formula; space group; theory; E_mix (ref. HfSe₂ and HfTe₂, both R3̄m) [meV per atom]
Hf3Te2Se4; Pm; rev-vdW-DF2; 8.604